Simulation summary

We ran hybrid DFT (HSE06) on BeMgSe2 (I-42d) and found that its calculated minimum direct band gap is 3.675 eV.
When ZrBaSi<sub>2</sub>O<sub>7</sub> (C2) is calculated with MACE-MPA-0 (machine-learned potential), the bulk modulus K is 131 GPa.
We ran DFT-PBEsol on Au<sub>2</sub>BaO<sub>2</sub> (I4<sub>1</sub>/amd) and found that its second-order elastic constant C<sub>13</sub> is 69.74 GPa, its second-order elastic constant C<sub>33</sub> is 171.7 GPa, its second-order elastic constant C<sub>44</sub> is 2.08 GPa and its Poisson's ratio (Hill) is 0.433.
We ran MS1 on YKSSe (R3m) and found that its reciprocal of the direction-averaged inverse hole effective mass is 0.592 m₀.